First-principles data

MgCd3Zn2Te2Se4 (space group #8); HSE06; ρ_calc: 5.154 g/cm^3; mean nearest-neighbor separation: 2.579 Å; lattice parameter a: 16.03 Å; cell parameter along the b axis: 4.324 Å; unit-cell parameter c: 10.26 Å; angle between the a and c axes of the conventional cell: 105.6 degrees
ScCo4Sn2Ge4 (space group #121); PET-OMat-S (machine-learned potential); second-order elastic constant C44: 61.47 GPa; Voigt-Reuss-Hill Poisson ratio ν_VRH: 0.305; longitudinal sound speed in the polycrystalline material: 5.106 km s⁻¹; transverse elastic wave velocity in the polycrystal: 2.705 km s⁻¹; θ_D from the mean sound velocity: 355.0 K
Sr2Ca3LaTe6 (space group #12), neutral vacancy on the tellurium sublattice (next to 3 Ca and 3 Sr), 36-atom cell, from the pure elements; WC (remark: doubtful: it includes the strain energy of another functional's geometry); formation energy: 4.55 eV
ThCl4 (space group I41/a), (100) surface, 9.7 Å film; r2SCAN+D4; valence band maximum below the vacuum level: 8.63 eV
TiSn2TaS8 (space group P2/m), sheet, 1 layer; r2SCAN+D3(BJ); mean nearest-neighbor separation: 2.474 Å; thickness between the outermost atoms: 2.916 Å; lattice parameter a: 3.524 Å; cell parameter along the b axis: 12.69 Å
Ta3AlC2 MAX phase, platinum replacing aluminum, 1 in 8; PBEsol; substitution energy: 0.40 eV
(110) TiPdCuIn surface (space group #216), 11.1 Å film; r2SCAN; density of states N(E) averaged over approximately E_F ± 0.2 eV: 0.729 states/eV per atom
Bi2O2Te (space group #139), beryllium replacing bismuth, 1 in 10; HSE06; substitution energy: -1.03 eV
Y5ScN6 (space group #12); r2SCAN+rVV10; theoretical direct gap E_g,dir: 0.942 eV
NdFe2Si2 (space group I4/mmm); PET-OMat-S (machine-learned potential); cell volume per atom: 15.7 Å^3/atom
zinc-blende GaSb (space group F-43m); HISS; theoretical widest band gap in the vicinity of the Fermi level: 1.238 eV; theoretical E_gap (HOMO-LUMO): 1.238 eV; vs experiment: band gap 0.72 eV (sphalerite, at Γ)
SnS (space group Cmc21), sheet, 5 layers; r2SCAN+rVV10; mean nearest-neighbor separation: 2.599 Å; thickness between the outermost atoms: 25.89 Å; mean interlayer distance: 5.736 Å
(010) Fe9Ge surface (space group #12), 7.9 Å film; r2SCAN; surface energy γ: 2.30 J/m2
Cd4SeTe2S (space group Pm); PBEsol; cell volume per atom: 30.2 Å^3/atom
NbPtS4 (space group #164), chlorine replacing sulfur (next to 3 Nb), 1 in 16; HSE06+D3(BJ); substitution energy: -0.63 eV
InPS3Se (space group #1); r2SCAN; ΔE_f: -0.48 eV per atom
(11-20) Ge5S2Se2Te surface (space group #160), 5.9 Å film; HSE12+SOC; electron affinity: 4.00 eV
(010) LiFeAl2O6 surface (space group #12), 16.8 Å film; HSE06 (remark: not the ground state); valence band maximum below the vacuum level: 7.39 eV
Ruddlesden-Popper Ba2SnO4 (space group I4/mmm), Si substituting for O (next to 1 Sn), 1 in 20; r2SCAN+rVV10 (remark: doubtful: it includes the strain energy of another functional's geometry); substitution energy: 8.30 eV
Heusler LiRhGa2, neutral lithium-on-rhodium antisite, 64-atom cell; PBEsol+DMFT; largest lasting magnetic moment of any d shell in the paramagnetic regime: 0.028 μ_B; largest instantaneous d-shell moment m_inst: 1.133 μ_B
(0001) BaMo3Te3 surface (space group #176), 11.4 Å film; r2SCAN+D3(BJ); density of states N(E) averaged over approximately E_F ± 0.2 eV: 0.482 states/eV per atom
beta-Ti3Au (space group Pm-3n), Pt substituting for Ti, 1 in 24; r2SCAN; substitution energy: -1.19 eV
BiSb3SeTe5, sheet; PBEsol (remark: doubtful); electron affinity: 4.30 eV
TaVCo (space group #125); HSE12; cell volume per atom: 13.8 Å^3/atom
Cs2LiYI6 (space group #225), neutral yttrium-on-lithium antisite, 40-atom cell; AM05 (remark: doubtful); net magnetic moment of the simulation cell (spin only): 0.500 μ_B; largest on-site spin moment: 0.197 μ_B
RuB (space group #194); PBEsol; cell volume per atom: 10.0 Å^3/atom
Pb3O4 (space group #135), manganese replacing lead (3-fold site), 1 in 12; r2SCAN+rVV10; substitution energy: -0.43 eV
Ti6GaSn2 (space group #157), neutral carbon at an interstitial site, 27-atom cell; r2SCAN; density of states N(E) averaged over approximately E_F ± 0.4 eV: 0.807 states/eV per atom
Ba2NiF6, slab cut parallel to the (0001) plane, about 9 Å thick (on the ordered crystal's own axes), with Pb for the outermost Ba; TASK; valence band maximum below the vacuum level: 5.54 eV
Mg2ScBiO6 (space group #146), antimony replacing bismuth, 1 in 4; r2SCAN+D3(BJ); substitution energy: -2.55 eV
WMoRuIr (space group Pmmm), neutral Ru-on-Mo antisite, 32-atom cell, from the pure elements; r2SCAN+SOC (remark: doubtful: it includes the strain energy of another functional's geometry); formation energy: 0.00 eV
Pd2InSb (space group P-6m2), Sn substituting for In, 1 in 8; optB88-vdW (remark: doubtful: it includes the strain energy of another functional's geometry); substitution energy: 0.08 eV